[rev-vdW-DF2] C2H4(ads) → CH2CH(ads) + H(ads) on Mo(110) at an O precoverage of 8.0 nm⁻², supercell area of 1.12 nm² (remark: this method missed its lab check on clean surfaces' barriers; the layer rearranges into a higher form than its reference, and a lower one may exist; any barrier to entering the layer is left out): energy of the transition state relative to the gas-phase reactant = -0.55 eV
[rev-vdW-DF2] NH3(ads) → NH2(ads) + H(ads) on Ru(10-15) at a C2H5 precoverage of 5.9 nm⁻², supercell area of 1.35 nm² (remark: this method missed its lab check on clean surfaces' barriers; the layer has a lower arrangement that the search missed; the layer rearranges into a higher form than its reference, and a lower one may exist; the search may have missed a lower arrangement of the layer; any barrier to entering the layer is left out): energy of the transition state relative to the gas-phase reactant = 0.12 eV
[RPBE//rev-vdW-DF2] HCOOH* → HCO* + OH* on CO/Rh(111) (CO precoverage = 6.0 nm⁻²), supercell area of 1.01 nm² (remark: the barrier may be too high, as the path starts above the reactants' lowest state; any barrier to entering the layer is left out): energy of the transition state relative to the gas-phase reactant = 0.86 eV
[r2SCAN+rVV10//rev-vdW-DF2] reaction Al(CH3)3* → Al(CH3)2* + CH3* on Al-terminated θ-CuAl2(001) precovered with 2.2 hfac per nm², 1.83 nm² cell, hfac: hexafluoroacetylacetonate (remark: the same calculation in rev-vdW-DF2 missed its lab check on clean surfaces' barriers; the surface itself rearranges; counts from the reactant's rearranged layer; the search may have missed a lower arrangement of the layer): energy of the transition state relative to the gas-phase reactant = -0.23 eV
[RPBE//rev-vdW-DF2] loss of one H atom from adsorbed SiH2F2 to the Ir(211) surface, leaving SiHF2* and H* (remark: it probably has a faster way to split; the saddle is mainly another motion than the bond's breaking; the top lies below the separated reactants or products): energy of the transition state relative to the gas-phase reactant = 0.15 eV
[r2SCAN+rVV10//rev-vdW-DF2] the reaction SiFI3* → SiFI2* + I* on Si-terminated tetragonal MoSi2(112) (remark: the same calculation in rev-vdW-DF2 missed its lab check): energy of the transition state relative to the gas-phase reactant = -1.74 eV